Simulation summary

formula, space group, case, functional, remark, result
Zn0.745Cd0.255S, F-43m, random alloy, hybrid DFT (HSE06), -, calculated band gap 2.9 eV
monoclinic Ca(SCN)2, "C2/c, #15", "point defect Li_Ca, host decomposition products as atomic reservoirs", r2SCAN with HSE06 band edges, further charges may be stable, formation energy with Fermi level in mid gap 0.14 eV
cubic intermetallic Zr6Ru7Al16(1 0 0) surface, "Fm-3m, #225", "terminated by 4 Al over Zr and, on the other side, terminated by 4 Al over Zr4Ru3", DFT (r2SCAN), -, mean surface energy 2.04 J/m²; mean tensile surface stress averaged over directions 0.7 N/m
tetragonal intermetallic LaNi2Sn2(1 0 1) surface, "I4/mmm, #139", terminated by Ni over Sn, DFT (r2SCAN), -, work function 4.6 eV
Ba3V2O8, R-3m, self-trapped electron, DFT (r2SCAN), -, trapping energy 0.72 eV; level below conduction band 1.74 eV; distortion energy 1.02 eV; hopping barrier 0.29 eV
orthorhombic potassium copper neptunium sulfide (KCuNpS3), "Cmcm, #63", "(0 0 1)-oriented surface, terminated by KCuS over S and, on the other side, terminated by S over Np", DFT (r2SCAN), -, mean surface energy 0.65 J/m²; empty surface states below conduction bottom 0.13 eV; mean tensile surface stress averaged over directions -0.2 N/m
monoclinic Hf2(PO4)2(SO4), "Cc, #9", "(1 1 0)-oriented surface, terminated by O over S, O, O, HfO, O, O and P and, on the other side, terminated by O over HfO, O and O", DFT (r2SCAN), -, mean surface energy 1.36 J/m²; mean tensile surface stress averaged over directions 0.7 N/m
Bi4Ti3O12, Pc, interstitial O, hybrid DFT (HSE06), further charges may be stable, transition level above valence band (0/-2) 1.99 eV; transition level below conduction band (0/-2) 1.84 eV
monoclinic Ag2CdSnSe3S, "Cm, #8", "point defect F_Se, Wyckoff position 4b at (0.12, 0.24, 0.74), most favourable chemical potential limit for the defect", r2SCAN+rVV10 with HSE06 band edges, further charges may be stable, formation energy with Fermi level in mid gap 1.10 eV
monoclinic Ba3Sb2S7, "C2/c, #15", "point defect N_S, Wyckoff position 8f (0.05, 0.25, 0.18)", r2SCAN+rVV10 with HSE06 band edges, -, transition level above valence band (+1/0) 0.87 eV; transition level below conduction band (+1/0) 1.91 eV; transition level above valence band (0/-1) 1.86 eV; transition level below conduction band (0/-1) 0.92 eV
tetragonal BaAgSeF, "P4/nmm, #129", "neutral point defect Vac_F, F-rich", DFT (r2SCAN), -, formation energy 6.5 eV
PdSe2, P21/c, "S on Se's site, in the growth that favours it most", r2SCAN+rVV10 with HSE06 band edges, -, formation energy with Fermi level in mid gap 0.09 eV
tetragonal yttrium palladium silicide (YPd2Si2), "I4/mmm, #139", "(0 0 1)-oriented surface, terminated by half a layer of Y over Si", DFT (r2SCAN), -, work function 2.9 eV
Li8TaNb7O24, R3, W on Ta's site, r2SCAN with HSE06 band edges, further charges may be stable, emission width at 300 K (hole capture at charge 0) 0.53 eV
orthorhombic WOF3(1 0 0) surface, "P2_12_12_1, #19", "terminated by F (out of OF) over F, F, W, O (out of OF), OF, W, F, F, F, F, W, OF and OF, from the bulk band edges", r2SCAN+U, -, ionization potential 8.2 eV
pyrochlore La2Hf2O7, "Fd-3m, #227", "point defect N_O, at (0.12, 0.12, 0.12), Wyckoff 8a", hybrid DFT (HSE06), -, transition level above valence band (+3/+2) 0.48 eV; transition level below conduction band (+3/+2) 5.51 eV